First-principles data

[r²SCAN] ruthenium silicide Ru5Si3 (#55): permittivity at 633 nm (ε1) = 2.9, permittivity at 633 nm (ε2) = 26
[r²SCAN] Ca4MgGa intermetallic (#15): permittivity at 633 nm (ε1) = -8.9, permittivity at 633 nm (ε2) = 7.0